Formula & System & Method & Remark & Result \\
\hline
amorphous In-Ga-Zn oxide (In:Ga:Zn = 3:1:2) & O atom (bonded to 2 In and 1 Zn; 3.06 Å from the defect) at interstitial H (charge -1; as a hydroxyl; nearest metals Ga at 2.5 Å, In at 2.8 Å, Zn at 2.8 Å, Zn at 3.2 Å and Ga at 3.3 Å) & LAK on r2SCAN geometries & such values missed their lab check; a learned potential made the glass; it may ionize in a larger cell; metals trap two of the electrons, and in HSE06 such forms are almost never as stable as charge +1 & quadrupole coupling C_Q of ¹⁷O -4.59 MHz \\
In-Ga-Zn oxide (amorphous, 2:2:1 metal atomic ratio) & O atom (bonded to 1 In and 2 Zn at 1.87 to 2.10 Å), pristine, quenched model 7 & r2SCAN & such values missed their lab check; a learned potential made the glass & quadrupole coupling C_Q of ¹⁷O 4.89 MHz; field-gradient asymmetry η 0.38 \\
low-density amorphous InGaZnO$_4$ (5.53 g/cm³) & O atom (bonded to 1 In, 1 Ga and 2 Zn; 3.87 Å from the defect) at interstitial H (charge -1; as H on metal; nearest metals Ga at 1.7 Å, Ga at 2.0 Å, Zn at 2.9 Å, Ga at 2.9 Å and Ga at 3.4 Å) & r2SCAN & such values missed their lab check; a learned potential made the glass; usually not the lowest form at this charge; includes a lasting rearrangement of the glass & quadrupole coupling C_Q of ¹⁷O -1.64 MHz; field-gradient asymmetry η 0.85 \\
In-Ga-Zn oxide (amorphous, 5:1:6 metal atomic ratio) & O atom (bonded to 1 In and 3 Zn; 3.18 Å from the defect) at interstitial H (charge -1; as H on metal; nearest metals Zn at 1.7 Å, Zn at 1.7 Å, Ga at 2.8 Å, Zn at 3.0 Å and In at 3.1 Å) & LAK on r2SCAN geometries & such values missed their lab check; a learned potential made the glass; usually not the lowest form at this charge & quadrupole coupling C_Q of ¹⁷O -2.14 MHz \\
In-Ga-Zn oxide (amorphous, 10:1:1 metal atomic ratio) & O atom (bonded to 3 In; 3.94 Å from the defect) at interstitial H (charge +1; as a hydroxyl; nearest metals Zn at 2.2 Å, In at 2.5 Å, In at 2.6 Å, In at 2.7 Å and In at 2.9 Å) & HSE06 on r2SCAN geometries & such values missed their lab check; a learned potential made the glass & quadrupole coupling C_Q of ¹⁷O -3.07 MHz \\
In-Ga-Zn oxide (amorphous, 4:1:1 metal atomic ratio) & O atom (bonded to 2 In and 2 Zn; 3.45 Å from the defect) at interstitial H (charge +1; as a hydroxyl; nearest metals In at 2.6 Å, Zn at 2.6 Å, In at 2.7 Å, In at 2.8 Å and Ga at 3.2 Å) & r2SCAN & such values missed their lab check; a learned potential made the glass & quadrupole coupling C_Q of ¹⁷O 1.99 MHz; field-gradient asymmetry η 0.41 \\
In-Ga-Zn oxide (amorphous, 1:3:2 metal atomic ratio) & O atom (bonded to 1 In and 3 Zn at 1.95 to 2.12 Å), pristine, quenched model 7 & HSE06 on r2SCAN geometries & such values missed their lab check; a learned potential made the glass; the sign means little, as η is near 1 & quadrupole coupling C_Q of ¹⁷O -2.12 MHz \\
In-Ga-Zn oxide (amorphous, 1:1:4 metal atomic ratio) & O atom (bonded to 1 In and 2 Zn; to 2 In and 2 Zn without the defect; 3.30 Å from the defect) at an O vacancy holding one H (charge +1; as H on metal; the missing O was bonded to 1 In, 1 Ga and 1 Zn; nearest metals In at 1.8 Å, Zn at 2.5 Å, Ga at 2.6 Å, In at 3.2 Å and Zn at 3.4 Å) & LAK on r2SCAN geometries & such values missed their lab check; a learned potential made the glass & quadrupole coupling C_Q of ¹⁷O 4.33 MHz \\
amorphous In-Ga-Zn oxide (In:Ga:Zn = 2:1:1) & O atom (bonded to 2 In, 1 Ga and 1 Zn at 1.94 to 2.22 Å), defect-free, quenched sample 1 & r2SCAN & such values missed their lab check; a learned potential made the glass; the sign means little, as η is near 1 & quadrupole coupling C_Q of ¹⁷O 2.18 MHz; field-gradient asymmetry η 0.94 \\
amorphous In$_2$O$_3$ & O atom (bonded to 4 In; 3.28 Å from the defect) at interstitial H (charge -1; as a hydroxyl; nearest metals In at 2.6 Å, In at 2.7 Å, In at 2.7 Å, In at 2.8 Å and In at 2.9 Å) & HSE06 on r2SCAN geometries & such values missed their lab check; a learned potential made the glass; it may ionize in a larger cell; metals trap two of the electrons, and in HSE06 such forms are almost never as stable as charge +1 & quadrupole coupling C_Q of ¹⁷O 1.67 MHz \\
Ga-Zn-O in the amorphous phase (Ga:Zn at. ratio 1:1) & O atom (bonded to 2 Ga and 1 Zn; 2.61 Å from the defect) at interstitial H (charge -1; as H on metal; nearest metals Zn at 1.6 Å, Ga at 2.6 Å, Zn at 2.6 Å, Zn at 3.0 Å and Ga at 3.1 Å) & HSE06 on r2SCAN geometries & such values missed their lab check; a learned potential made the glass; usually not the lowest form at this charge & quadrupole coupling C_Q of ¹⁷O -5.33 MHz \\
In-Ga-Zn oxide (amorphous, 1:2:1 metal atomic ratio) & O atom (bonded to 1 In, 1 Ga and 2 Zn at 1.89 to 2.11 Å), pristine, quenched model 1 & r2SCAN with semicore states & such values missed their lab check; a learned potential made the glass & quadrupole coupling C_Q of ¹⁷O 1.65 MHz \\
In-Ga-Zn oxide (amorphous, 3:1:1 metal atomic ratio) & O atom (bonded to 4 In; 3.55 Å from the defect) at interstitial H (charge +1; as a hydroxyl; nearest metals In at 2.6 Å, In at 2.6 Å, In at 2.8 Å, In at 2.9 Å and In at 3.1 Å) & r2SCAN & such values missed their lab check; a learned potential made the glass & quadrupole coupling C_Q of ¹⁷O -3.00 MHz; field-gradient asymmetry η 0.62 \\
In-Ga-O in the amorphous phase (In:Ga at. ratio 1:1) & O atom (bonded to 2 In and 1 Ga; 3.28 Å from the defect) at an O vacancy holding one H (charge -1; as H on metal; the missing O was bonded to 2 In and 1 Ga; nearest metals In at 1.8 Å, In at 2.1 Å, Ga at 2.1 Å, In at 3.7 Å and Ga at 3.7 Å) & LAK on r2SCAN geometries & such values missed their lab check; a learned potential made the glass; metals trap two of the electrons, and in HSE06 such forms are almost never as stable as charge +1 & quadrupole coupling C_Q of ¹⁷O 4.78 MHz \\
amorphous In-Ga-Zn oxide (In:Ga:Zn = 1:3:6) & O atom (bonded to 1 Ga and 2 Zn; 2.80 Å from the defect) at an O vacancy holding two H (charge 0; as two H on metals; the missing O was bonded to 1 Ga and 3 Zn; nearest metals Ga at 1.9 Å, Zn at 2.0 Å, Zn at 2.0 Å, Zn at 2.3 Å and Ga at 3.4 Å) & HSE06 on r2SCAN geometries & such values missed their lab check; a learned potential made the glass; the sign means little, as η is near 1 & quadrupole coupling C_Q of ¹⁷O 4.37 MHz \\
amorphous In-Zn oxide (In:Zn = 1:3) & O atom (bonded to 2 In and 2 Zn; 3.13 Å from the defect) at interstitial H (charge -1; as H on metal; nearest metals Zn at 1.8 Å, Zn at 1.9 Å, In at 2.1 Å, Zn at 2.9 Å and Zn at 3.0 Å) & r2SCAN & such values missed their lab check; a learned potential made the glass; usually not the lowest form at this charge & quadrupole coupling C_Q of ¹⁷O -1.55 MHz; field-gradient asymmetry η 0.71 \\
In-Zn-O in the amorphous phase (In:Zn at. ratio 5:1) & O atom (bonded to 3 In at 2.02 to 2.13 Å), pristine, quenched model 2 & HSE06 on r2SCAN geometries & such values missed their lab check; a learned potential made the glass & quadrupole coupling C_Q of ¹⁷O 4.61 MHz \\
In-Zn-O in the amorphous phase (In:Zn at. ratio 1:5) & O atom (bonded to 1 In and 3 Zn; 3.94 Å from the defect) at interstitial H (charge -1; as a hydroxyl; nearest metals Zn at 2.3 Å, Zn at 2.3 Å, Zn at 2.6 Å, Zn at 2.7 Å and Zn at 2.9 Å) & LAK on r2SCAN geometries & such values missed their lab check; a learned potential made the glass; it may ionize in a larger cell; metals trap two of the electrons, and in HSE06 such forms are almost never as stable as charge +1 & quadrupole coupling C_Q of ¹⁷O 2.57 MHz \\
In-Ga-Zn oxide (amorphous, 4:2:3 metal atomic ratio) & O atom (bonded to 1 In and 2 Zn; 3.00 Å from the defect) at interstitial H (charge -1; as a hydroxyl; nearest metals In at 2.6 Å, In at 2.7 Å, In at 3.0 Å, Zn at 3.0 Å and In at 3.2 Å) & HSE06 on r2SCAN geometries & such values missed their lab check; a learned potential made the glass; metals trap two of the electrons, and in HSE06 such forms are almost never as stable as charge +1 & quadrupole coupling C_Q of ¹⁷O 4.35 MHz \\
amorphous In-Ga-Zn oxide (In:Ga:Zn = 1:4:1) & O atom (bonded to 3 Ga; 1.72 Å from the defect) at interstitial H (charge -1; as a hydroxyl; nearest metals Ga at 2.4 Å, Ga at 2.4 Å, Ga at 2.4 Å, Ga at 2.5 Å and Ga at 2.8 Å) & HSE06 on r2SCAN geometries & such values missed their lab check; a learned potential made the glass; it may ionize in a larger cell; metals trap two of the electrons, and in HSE06 such forms are almost never as stable as charge +1 & quadrupole coupling C_Q of ¹⁷O 4.39 MHz \\
In-Ga-Zn oxide (amorphous, 5:1:3 metal atomic ratio) & O atom (bonded to 3 In and 1 Zn; 3.29 Å from the defect) at an O vacancy (charge +2; the missing O was bonded to 3 In and 1 Zn; nearest metals In at 2.3 Å, In at 2.7 Å, Zn at 2.7 Å, In at 2.8 Å and In at 3.4 Å) & LAK on r2SCAN geometries & such values missed their lab check; a learned potential made the glass; includes a lasting rearrangement of the glass & quadrupole coupling C_Q of ¹⁷O -1.60 MHz \\
In-Ga-Zn oxide (amorphous, 2:1:2 metal atomic ratio) & O atom (bonded to 2 In and 1 Ga; 3.92 Å from the defect) at interstitial H (charge -1; as H on metal; nearest metals In at 1.8 Å, Zn at 1.8 Å, In at 3.0 Å, Zn at 3.1 Å and Zn at 3.2 Å) & LAK on r2SCAN geometries & such values missed their lab check; a learned potential made the glass; usually not the lowest form at this charge & quadrupole coupling C_Q of ¹⁷O 4.91 MHz \\
amorphous In-Ga-Zn oxide (In:Ga:Zn = 2:1:3) & O atom (bonded to 3 In and 1 Zn at 1.96 to 2.22 Å), defect-free, quenched sample 1 & LAK on r2SCAN geometries & such values missed their lab check; a learned potential made the glass & quadrupole coupling C_Q of ¹⁷O -2.11 MHz \\
Ga-Zn-O in the amorphous phase (Ga:Zn at. ratio 2:1) & O atom (bonded to 1 Ga and 3 Zn at 1.80 to 2.14 Å), pristine, quenched model 2 & r2SCAN & such values missed their lab check; a learned potential made the glass & quadrupole coupling C_Q of ¹⁷O -4.36 MHz; field-gradient asymmetry η 0.49 \\